Simulation summary

## CC(CF₃)O(ads) → CF₃CO(ads) + C(ads) on Rh(100)
harmonic transition-state theory on r²SCAN+rVV10//rev-vdW-DF2 results
remark: the same calculation in rev-vdW-DF2 missed its lab check on barriers
log10 k_f(200 °C) in s⁻¹: 5.6
log10 k_f(300 °C) in s⁻¹: 6.9
log10 k_f(400 °C) in s⁻¹: 7.8
common logarithm of the rate constant of the back reaction in s⁻¹ per site, at 300 °C and unit coverages: -5.2

## the reaction N2H4* → NH2NH* + H* on Ru(0001) precovered with 2.0 tmm per nm², 1.02 nm² cell, tmm: trimethylenemethane
harmonic transition-state theory on r²SCAN+rVV10//rev-vdW-DF2 results
remark: the same calculation in rev-vdW-DF2 missed its lab check on clean surfaces' barriers
log10 k_f(200 °C) in s⁻¹: 7.6
log10 k_f(300 °C) in s⁻¹: 8.5
log10 k_f(400 °C) in s⁻¹: 9.3
common logarithm of the rate constant of the back reaction in s⁻¹ per site, at 300 °C and unit coverages: -1.0

## NH₃(ads) → NH₂(ads) + H(ads) on Ir(211) at a NH precoverage of 9.1 nm⁻², supercell area of 1.09 nm²
harmonic transition-state theory on r²SCAN+rVV10//rev-vdW-DF2 results
remark: the same calculation in rev-vdW-DF2 missed its lab check on clean surfaces' barriers
log10 k_f(200 °C) in s⁻¹: -1.5
log10 k_f(300 °C) in s⁻¹: 1.0
log10 k_f(400 °C) in s⁻¹: 2.8
log10 of the unblocked reaction probability per gas-surface encounter at 300 °C (no blocking by the layer): -6.7

## chd* → cyclo[CH₂CHCHCHCHCH]* + H* over molybdenum (110) precovered with 3.6 PF₃ adsorbates per nm², 1.12 nm² cell, chd: 1,3-cyclohexadiene
harmonic transition-state theory on optB88-vdW//rev-vdW-DF2 results
remark: the same calculation in rev-vdW-DF2 missed its lab check on clean surfaces' barriers; may be too fast, as any rise to the separated fragments isn't counted
log10 k_f(200 °C) in s⁻¹: 11.9
log10 k_f(300 °C) in s⁻¹: 12.2
log10 k_f(400 °C) in s⁻¹: 12.4